Task: estimate the DFT-PBEsol result for Cu self-diffusion along the Σ27 (115)[1-10] symmetric tilt grain boundary in fcc Cu (remark: the same calculation in r2SCAN missed its lab check).
Answer: [1-10] diffusion activation energy, migration plus any defect formation 1.32 eV and [55-2] diffusion activation energy, migration plus any defect formation 1.61 eV

Q: What does DFT-PBEsol give for Ga diffusion in bulk fcc Al (remark: the same calculation in r2SCAN missed its lab check)?
A: The E_a (diffusion, incl. any defect formation) is 1.32 eV.